Simulation summary

formula  symmetry  case  method  remark  result
bare Cu(111)  -  MoCl5 adsorbed on a full inhibitor layer of pyridine (bound by pyridine → C5H4N* + ½ H2; 4.7 per nm²), 1.48 nm² cell  transition-state theory on optB88-vdW//r2SCAN+rVV10  not checked against measurements; each molecule is taken to wait as the bound ion; the adsorbed precursor is ionized, so this holds only at about one per cell; with estimated vibrations  Arrhenius activation energy of molecular desorption (400 °C) 2.14 eV; log10 of the rate constant of molecular desorption in s⁻¹ (250 °C) -3.8; log10 of the rate constant of molecular desorption in s⁻¹ (400 °C) 0.9; log10 of the rate constant of molecular desorption in s⁻¹ (550 °C) 3.8
m-Hf0.5Zr0.5O2 (010) slab in vacuum (P21/c, 5 cation layers)  -  plane-by-plane Hf/Zr ordering, uncovered surfaces  r2SCAN+rVV10  not checked against measurements; it may have no barrier to the lower form; only metastable  surface energy (mean of both faces) 2.05 J/m²; energy relative to the bulk monoclinic (P21/c) phase 680.4 meV per cation; energy above the lowest structure found for this film 120 meV per cation; magnitude of the difference between its faces' vacuum levels 0.18 eV
amorphous SiCN:H dielectric whose H atomic fraction is 39% (represented by Si36N22C28H54)  -  one N2 molecule, bottleneck geometry for a single cell: centre to nearest atom of the empty glass 1.78 Å, shortest guest–glass separation N···H 2.41 Å  transition-state theory on r2SCAN+rVV10  not checked against measurements; the glass is a bond-switching model; the top is approximate, as no saddle converged; uncertain by an order of magnitude or more; a real film may be far more permeable  log10 of the permeability in mol/(m s Pa) (that cell's, dilute gas, 25 °C) -17.1; log10 of the permeability in mol/(m s Pa) (that cell's, dilute gas, 200 °C) -16.0; log10 of the permeability in mol/(m s Pa) (that cell's, dilute gas, 400 °C) -15.4
non-crystalline SiO2 carrying 4.1 OH per nm² of surface  -  C atom (in C4H10AlO; bonded to H, O and 2 C) of reacted AlMe2(OiPr) (split into C4H10AlO (on O) and CH3 (on Si)), adsorbate coverage of 0.69 per nm²  r2SCAN on r2SCAN+rVV10 geometries  one small patch, and a learned potential made the glass; the surface is metastable, as it has a lower form; other products may be lower  Bader charge of C (ground state) 0.55 e; Bader charge of C (with the core hole, counting its charge) -0.57 e; adsorbate's gain of Bader electrons with the core hole (which overstates the charge transfer) 0.10
strontium-substituted HfO2 in the ferroelectric o-phase (Pca21) with a cation doping level of 6.25%, a compensating vacancy concentration of 3.12% of O sites and sequential dopant filling of adjacent (001) cation layers  -  cell and ions relaxed to zero stress, Hf30Sr2O62 cell, single-domain state, 1 along the long axis, 3 along P measured from the fluorite phase  r2SCAN  not checked against measurements  piezoelectric constant d33 -1.0 pm/V; piezoelectric constant d31 -2.0 pm/V; piezoelectric constant d32 -4.7 pm/V; piezoelectric constant d15 -3.1 pm/V; piezoelectric constant d24 6.0 pm/V; piezoelectric constant d33,f of a clamped film (along c) -2.98 pm/V
oxidation of the Si-Si linkage in SiH(SiH3)2-SiH3 (a molecular model of silicon) in aqueous media with H2O2 as the oxidant  -  3 extra explicit H2O, [etchant] = 1 M, multistep oxidation pathway  LC-ωPBE-D3(BJ)/SMD//B3LYP-D4  this method missed its lab check  Gibbs energy barrier at 25 °C (largest rise from the reactants or any minimum reached first) 152.5 kJ/mol; log10 of the Eyring rate per bond in s⁻¹ (25 °C, 1 mol/L of etchant) -13.9
interstitial H near the interface of SiO2 on Si(111)  -  1.2 Å into the amorphous SiO2 from interface 2, bonded to 1 O at charge +1, bonded to 1 Si at charge -1  r2SCAN  one site in one model; shallow levels aren't counted; a stable charge may be missing  stable charge with the Fermi level at the VBM of Si 1 e; stable charge with the Fermi level at the CBM of Si -1 e
gas-phase ion-pair formation e⁻ + BCl2(dmae) → BCl(dmae)⁺ + Cl⁻ + e⁻  -  dmae: 2-dimethylaminoethoxo  PBE0-D3(BJ)//ωB97X-D3(BJ)  not checked against measurements  thermochemical threshold energy at 0 K 5.88 eV
cubic BAs  F-43m  interstitial lithium  r2SCAN with HSE06 band edges + a hydrogenic model with r2SCAN's band mass  a lower state may be missing  transition level above valence band (+1/0) 1.78 eV; transition level below conduction band (+1/0) 0.05 eV
low-density a-InGaZnO4 (ρ = 5.53 g/cm³)  -  O atom (bonded to 2 Ga and 2 Zn; 2.82 Å from the defect) at interstitial H (charge -1; as a hydroxyl; nearest metals Ga at 2.4 Å, Ga at 2.5 Å, Zn at 2.5 Å, Zn at 2.7 Å and In at 2.9 Å)  LAK on r2SCAN geometries  such values missed their lab check; a learned potential made the glass; metals trap two of the electrons, and in HSE06 such forms are almost never as stable as charge +1; includes a lasting rearrangement of the glass; the sign means little, as η is near 1  quadrupole coupling C_Q of ¹⁷O -2.20 MHz
CsCl-type CuY  -  cell and coordinates from the r²SCAN meta-GGA  r2SCAN + Boltzmann transport with a constant relaxation time  this method missed its lab check on Hall coefficients for a constant mean free path  ordinary weak-field Hall coefficient at 295 K (negative if electron-like) 0.982 ×10⁻¹⁰ m³/C
gaseous HfI3  -  name: hafnium triiodide  r2SCAN-D4//ωB97X-D3(BJ)  not checked against measurements  vertical ionization energy 7.42 eV; adiabatic ionization energy 7.30 eV
non-crystalline Al2O3 with 7.2 surface OH groups per square nanometer  -  MoO2Cl2 adsorbed on a full inhibitor layer of benzenethiol (bound by PhSH + OH* → C6H5S* + H2O; 2.7 per nm²), less one molecule per cell,, 1.11 nm² of surface per supercell  HSE06-D3(BJ)//r2SCAN+rVV10  not checked against measurements; one patch of a glass that a learned potential made; the slab has a lower form  molecular adsorption energy (negative if bound) -1.43 eV
GaN(0001) with 0.75 ML NH2 and 0.25 ML NH3 on the top-layer Ga atoms  -  band of the rock of NH2 bonded to Ga (mixed with the wag of NH2 bonded to Ga; the 2nd highest in wavenumber of 3 such; 4 modes per cell), computational cell 1.0 nm² in area  PBEsol  the slab has an unscreened polarization field  harmonic wavenumber (intensity-weighted mean) 820 cm-1
+2 charge state of a peroxide created by self-trapping of holes in a-In-Zn-O (In-to-Zn ratio of 1 to 2)  -  Fermi level at the conduction band minimum, against the perfect film  HSE06  a learned potential made the glass; not checked against measurements, and a related check on crystals missed  standard deviation over sites at the top of the valence band of the formation energy (charge +2) 0.30 eV
ZrClI + Cl⁺ + 2e⁻ channel in the electron ionization of gas-phase ZrCl2I  -  -  PBE0-D3(BJ)//ωB97X-D3(BJ)  not checked against measurements  thermochemical threshold energy at 0 K 18.16 eV
gas-phase dissociative electron attachment e⁻ + SiCl3(OMe) → SiCl2(OMe) + Cl⁻  -  -  ωB97M-V//ωB97X-D3(BJ)  not checked against measurements  thermochemical threshold energy at 0 K 1.31 eV
interstitial O at the (112)[1-10] symmetric tilt grain boundary in C11b MoSi2  -  GB solute coverage = 1.22 atoms nm⁻²  r2SCAN + Landauer transport  this method missed its lab check on pure metals' clean boundaries; may not be converged; sensitive to the cell, as the crystal has few channels  specific resistance added to the clean boundary's 10.2 fΩ m²; specific resistance 25.1 fΩ m²; mean electron reflection probability 76.5 %; Landauer conductance per area 0.03052 ×10¹⁵ S/m²
clean molybdenum (110) surface  -  full inhibitor layer of hexanethiol (bound by HexSH → C6H13* + S* + ½ H2), 1.54 nm² surface unit cell, packing density 2.6 molecules/nm²  r2SCAN+rVV10  the first product reacted further; this form may be reached only by further steps  mean length of the C-Mo bonds to the surface 2.43 Å; mean Bader charge of a molecule's largest adsorbed fragment -0.54 e; change in the cell's dipole moment from the uninhibited surface (positive if its positive end points outward) 0.96 e Å
unsupported 6-cation-layer (100) slab cleaved from ferroelectric o-HfO2 (Pca21)  -  polar c axis, +3% in-plane biaxial strain, unpassivated  r2SCAN+rVV10  not checked against measurements; it may have no barrier to the lower form; only metastable; the k-mesh can miss a band edge  electron affinity (from the bulk band edge, mean of both faces) 3.05 eV
SiMe3(NEt2) adsorbed on bare β-Mo2N(001)  -  intact molecule, surface coverage 0.69 nm^-2  r2SCAN+rVV10  this method missed its lab check; the surface is metastable, as it has a lower form  adsorption energy (negative if bound) -1.39 eV
bare β-Ga2O3(010)  -  reaction Ga(CF3COO)2* + CF3COOH(g) → Ga(CF3COO)3* + H* (on O) at a top Ga atom (originally bonded to 3 O), 1.37 nm² cell  RPBE//r2SCAN+rVV10  not checked against measurements; a state may be metastable; crowded by its periodic images; the surface is metastable, as it has a lower form  reaction energy of the ligand's uptake -1.12 eV
bare β-Si3N4(0001)  -  surface N atom (bonded to H and 2 Si; 0.3 Å below the adsorbate-free surface's top heavy atom) beside reacted HBr (split into Br (on Si) and H (on N)), coverage 0.67 per nm²  r2SCAN ΔSCF on r2SCAN+rVV10 geometries  its lab check passed, but had no case like this; the surface is metastable, as it has a lower form; other products may be lower  core-level N 1s binding energy (from the vacuum level of the adsorbate-free surface, calibrated to one measured line) 403.51 eV; core-level N 1s binding-energy shift (relative to the substrate's own line) 0.88 eV; initial-state part of the N 1s shift (relative to the substrate's own line) 0.36 eV; final-state (screening) part of the N 1s shift (relative to the substrate's own line) 0.52 eV
gas-phase reaction LaF → La + F  -  -  a collision-limit estimate on ωB97M-V//PBE0-D3(BJ)  not checked against measurements; spin-contaminated; spin-orbit coupling is treated only roughly; a ground state's spin is unsure  log10 of an upper bound on the high-pressure rate constant in s⁻¹ (200 °C) -57.3; log10 of an upper bound on the high-pressure rate constant in s⁻¹ (300 °C) -44.7; log10 of an upper bound on the high-pressure rate constant in s⁻¹ (400 °C) -35.7